First-principles data

ordered Cd0.5Zn0.5Se0.25Te0.75 (Amm2, orthorhombic) by Stillinger-Weber (force field) => Voigt–Reuss–Hill shear modulus 23.02 GPa, Young's modulus (Voigt–Reuss–Hill average) 60.21 GPa, highest phonon frequency at q = 0 for the cell used in the calculation 289.3 1/cm, configurational energy (Fmm2 ordering taken as zero) 8.637 meV atom⁻¹, Poisson's ratio (Voigt–Reuss–Hill average) 0.308, polycrystalline longitudinal elastic wave velocity vl 3.797 km/s
Al1 Co3 Mo2 (P4/mmm, tetragonal) by MACE-MPA-0 (machine-learned potential) => Voigt–Reuss–Hill shear modulus 115.3 GPa, Young's modulus (Voigt–Reuss–Hill average) 299.8 GPa, elastic stiffness constant C11 394.7 GPa, elastic stiffness constant C12 143.0 GPa, elastic stiffness constant C13 200.4 GPa, elastic stiffness constant C33 373.1 GPa
Rb3NbSe3Te (Cc) by PET-OMAD-S+D3(BJ) (machine-learned potential) => Voigt–Reuss–Hill shear modulus 8.37 GPa, Young's modulus (Voigt–Reuss–Hill average) 21.76 GPa, highest phonon frequency at q = 0 for the cell used in the calculation 326.9 1/cm, configurational energy (R3m ordering taken as zero) 7.362 meV atom⁻¹, Poisson's ratio (Voigt–Reuss–Hill average) 0.300, polycrystalline longitudinal elastic wave velocity vl 2.581 km/s
Au3 Mo1 Te4 (P-43m, cubic) by MACE-MPA-0 (machine-learned potential) => Voigt–Reuss–Hill shear modulus 7.72 GPa, Young's modulus (Voigt–Reuss–Hill average) 20.60 GPa, elastic stiffness constant C11 28.04 GPa, elastic stiffness constant C12 16.87 GPa, elastic stiffness constant C44 9.60 GPa, Poisson's ratio (Voigt–Reuss–Hill average) 0.333
Co5 Mo1 Pt1 Ta1 (P1, triclinic) by EAM (force field) => Voigt–Reuss–Hill shear modulus 43.99 GPa, Young's modulus (Voigt–Reuss–Hill average) 121.9 GPa, highest phonon frequency at q = 0 for the cell used in the calculation 289.7 1/cm, configurational energy (Amm2 ordering taken as zero) -0.208 meV atom⁻¹, Poisson's ratio (Voigt–Reuss–Hill average) 0.385, polycrystalline longitudinal elastic wave velocity vl 4.340 km/s
Pb1 Se2 Zn1 (C2/m, monoclinic) by PET-MAD-S 1.6 (machine-learned potential) => Voigt–Reuss–Hill shear modulus 20.91 GPa, Young's modulus (Voigt–Reuss–Hill average) 54.10 GPa, Poisson's ratio (Voigt–Reuss–Hill average) 0.294, polycrystalline longitudinal elastic wave velocity vl 3.127 km/s, vt (polycrystal) 1.690 km/s, ΘD (elastic) 193.6 K
CdHgSSe (Ima2) by LDA => Voigt–Reuss–Hill shear modulus 13.83 GPa, Young's modulus (Voigt–Reuss–Hill average) 38.63 GPa, highest phonon frequency at q = 0 for the cell used in the calculation 286.6 1/cm, configurational energy (Pmm2 ordering taken as zero) 0.099 meV atom⁻¹, Poisson's ratio (Voigt–Reuss–Hill average) 0.396, polycrystalline longitudinal elastic wave velocity vl 3.474 km/s
As6 B1 Ga2 In3 (P3m1, trigonal) by PET-OMAD-S (machine-learned potential) => Voigt–Reuss–Hill shear modulus 28.02 GPa, Young's modulus (Voigt–Reuss–Hill average) 72.94 GPa, elastic stiffness constant C11 95.82 GPa, elastic stiffness constant C12 42.67 GPa, elastic stiffness constant C13 36.84 GPa, elastic stiffness constant C33 131.3 GPa
Cd1 Zn5 (P-62m, hexagonal) by PET-OMat-S (machine-learned potential) => Voigt–Reuss–Hill shear modulus 11.19 GPa, Young's modulus (Voigt–Reuss–Hill average) 31.58 GPa, elastic stiffness constant C11 65.66 GPa, elastic stiffness constant C12 47.73 GPa, elastic stiffness constant C13 56.21 GPa, elastic stiffness constant C33 96.72 GPa
As1 Se1 U1 (P4/nmm, tetragonal) by MACE-MPA-0 (machine-learned potential) => Voigt–Reuss–Hill shear modulus 49.65 GPa, Young's modulus (Voigt–Reuss–Hill average) 124.0 GPa, elastic stiffness constant C11 150.0 GPa, elastic stiffness constant C12 83.84 GPa, elastic stiffness constant C13 45.74 GPa, elastic stiffness constant C33 111.4 GPa
Sr2ZnH6 (P-3m1) by SevenNet-0 (machine-learned potential) => Voigt–Reuss–Hill shear modulus 23.18 GPa, Young's modulus (Voigt–Reuss–Hill average) 57.69 GPa, elastic stiffness constant C11 80.35 GPa, elastic stiffness constant C12 23.17 GPa, elastic stiffness constant C13 18.86 GPa, elastic stiffness constant C33 60.19 GPa
Bi1 In2 O5 (C2/c, monoclinic) by MACE-MPA-0 (machine-learned potential) => Voigt–Reuss–Hill shear modulus 41.59 GPa, Young's modulus (Voigt–Reuss–Hill average) 112.0 GPa, Poisson's ratio (Voigt–Reuss–Hill average) 0.346, polycrystalline longitudinal elastic wave velocity vl 4.906 km/s, vt (polycrystal) 2.379 km/s, ΘD (elastic) 325.3 K
Al1 Ga2 N2 P1 (Imm2, orthorhombic) by LDA => Voigt–Reuss–Hill shear modulus 80.53 GPa, Young's modulus (Voigt–Reuss–Hill average) 206.1 GPa, Poisson's ratio (Voigt–Reuss–Hill average) 0.279, Vickers hardness (empirical model) 12.16 GPa, polycrystalline longitudinal elastic wave velocity vl 7.579 km/s
Ag5 Ni3 (P2/m, monoclinic) by MACE-MPA-0 (machine-learned potential) => Voigt–Reuss–Hill shear modulus 35.27 GPa, Young's modulus (Voigt–Reuss–Hill average) 95.23 GPa, Poisson's ratio (Voigt–Reuss–Hill average) 0.350, polycrystalline longitudinal elastic wave velocity vl 3.978 km/s, vt (polycrystal) 1.911 km/s, ΘD (elastic) 257.2 K
Sc2ZnS (Cmcm) by PET-OMat-S (machine-learned potential) => Voigt–Reuss–Hill shear modulus 45.89 GPa, Young's modulus (Voigt–Reuss–Hill average) 116.6 GPa, Poisson's ratio (Voigt–Reuss–Hill average) 0.271, polycrystalline longitudinal elastic wave velocity vl 5.926 km/s, vt (polycrystal) 3.324 km/s, ΘD (elastic) 414.7 K
As1 Sc4 Sn1 Te2 (P2/m, monoclinic) by PET-OMat-S (machine-learned potential) => Voigt–Reuss–Hill shear modulus 34.39 GPa, Young's modulus (Voigt–Reuss–Hill average) 87.63 GPa, Poisson's ratio (Voigt–Reuss–Hill average) 0.274, polycrystalline longitudinal elastic wave velocity vl 4.550 km/s, vt (polycrystal) 2.539 km/s, ΘD (elastic) 289.9 K